Computed values

ScBN2 (Pmmn)
functional: rev-vdW-DF2
atomic volume: 9.6 Å³ per atom

tetragonal BaPd2Ge2 (I4/mmm), under 8 GPa
functional: DFT (r2SCAN)
atomic volume: 19.8 Å³ per atom

RbLiAu2 (P4/mmm), at 4 GPa
functional: DFT (PBEsol)
atomic volume: 19.6 Å³ per atom

rhombohedral InScO3 (R32)
functional: SevenNet-0 (machine-learned potential)
atomic volume: 12.7 Å³ per atom